Calculated properties

Formula  Space group  Method  Remark  Bulk elastic modulus [GPa]
HfFeIrAl  F-43m  HSE06  -  215
Fe3CoMn2  P4/mmm  PBEsol  doubtful  214
KAlS2  I-42d  rev-vdW-DF2  -  35
Al4PAs3  Pmm2  PET-OMat-S (machine-learned potential)  -  71
Ba2Y2Ag2S2Te3Se  Cm  PET-OMAD-S (machine-learned potential)  -  46
MgIn2GeN4  I-42m  HSE06  -  153
SrCaF2Br2  P-1  PBEsol  -  26
BeAg2GeO4  I-4  MACE-MPA-0 (machine-learned potential)  -  105